Computed values

compound  symmetry  system  theory  remark  surface energy [J/m²]
BaAg2GeS4 (100)  No. 23  10.0 Å film  HSE06  doubtful: a label or description may not fit the structure that was computed  0.29
HfNi3Zn2 (10-10)  No. 164  7.2 Å film  PET-OMat-S (machine-learned potential)  -  1.74